Computed values

At the r²SCAN level, S bound to the Ti vacancy in pentatitanium trisilicide (P6$_{3}$/mcm) (most stable of the nonequivalent Ti vacancy sites, S neighboring 5 Ti) shows a shortest sulfur-titanium distance of 2.35 angstrom and a S offset from the closest perfect-lattice Ti position (a vacancy) of 2.14 angstrom.